First-principles data

Task: estimate the PBEsol result for KLiZnTe2 (P3m1, #156).
Answer: electron band mass 0.13 mₑ